DFT results

HSE06 run on CaNa2O2 [P-3m1, No. 164] finished: calculated least direct gap = 4.36 eV
HSE06 run on AuF4Tl [P31, No. 144] finished: calculated least direct gap = 3.09 eV
r2SCAN+rVV10 run on Na3Fe5O8 [P-4] finished: volume = 12.5 Å³/atom
r2SCAN run on AsH3La2 [P-3m1, No. 164] finished: bulk modulus = 74 GPa
HSE06 run on Na2O3Ti [C2/c, No. 15] finished: volume = 13.3 Å³/atom
r2SCAN run on Li2BeTiO4 [Pc] finished: density = 2.89 g/cm³, energy above competing phases = 55 meV/atom, cohesive energy = 5.72 eV/atom
PBE run on EuLaMg [Fmmm, No. 69] finished: formation energy = 0.02 eV/atom
r2SCAN run on AuFe2NiPd4 [P4/mmm, No. 123] finished: density = 11.61 g/cm³, energy above competing phases = 38 meV/atom, cohesive energy = 4.34 eV/atom, states at Fermi level = 0.58 per eV per atom